DFT results

V3Cr3Ge2 (Pmm2), +1.5% shear strain between [010] and [001]; PET-OMat-S (machine-learned potential); energy relative to the unstrained structure 0.995 meV/atom; shear stress 1.620 GPa
MgHgSn2P4 (I-4); PBEsol; conduction-band effective mass 0.06 m₀